MgNiO₃ (space group Pnma), (001)-oriented surface, 7.3 Å thick film | DFT-LDA (remark: doubtful: it includes the strain energy of another functional's geometry) | surface energy: 1.8 J/m2
Ti₃Nb₂Al₂C₃ (space group R-3m), neutral Ti antisite on the Al site, 40-atom cell, chemical potentials of the pure elements | PET-OMat-S (machine-learned potential) | formation energy: 0.9 eV
Pb₂CdS₃ (space group Imm2), (100)-oriented surface, 8.4 Å thick film | HISS | theoretical smallest direct gap: 2.187 eV
AgHg2InSe4 (space group I-42m), neutral In vacancy, 32-atom cell, from the pure elements | HSE06 hybrid DFT (remark: doubtful: it includes the strain energy of another functional's geometry) | formation energy: 4.6 eV